DFT results

LAK on r2SCAN geometries gives an O atom (bonded to 1 In, 1 Ga and 2 Zn; 2.76 Å from the defect) at an O vacancy (charge +2; the missing O was bonded to 1 In, 2 Ga and 1 Zn; nearest metals In at 2.3 Å, Zn at 2.3 Å, Ga at 2.4 Å, Ga at 2.7 Å and Ga at 2.9 Å) in amorphous InGaZnO4 (remark: such values missed their lab check; a learned potential made the glass; includes a lasting rearrangement of the glass) a quadrupole coupling C_Q of ¹⁷O of 1.42 MHz.